First-principles data

| compound | space group | system | theory | remark | result |
|---|---|---|---|---|---|
| Hf4SnC2Bi | P-6m2 | Al substituting for Sn, 1 in 4 | hybrid DFT (HSE06) | doubtful | substitution energy 0.17 eV |
| SrMgBiI | R-3m | sheet, 2 layers | HLE17 | - | E_vac − E_VBM 6.12 eV |